{"compound": "AlMo3", "space_group": "Immm, orthorhombic", "system": "+1.5% shear strain between [010] and [001]", "method": "DFT (PBE)", "electronic DOS in a window of about ±0.2 eV centered on the Fermi energy [states/eV per atom]": 0.769, "average Fermi velocity [10⁵ m/s]": 3.696, "strain-induced change in total energy [meV/atom]": 0.755, "shearing stress (τ) [GPa]": 1.028}
{"compound": "Se", "space_group": "C2/m, monoclinic", "method": "TPSS", "average Fermi velocity [10⁵ m/s]": 5.525}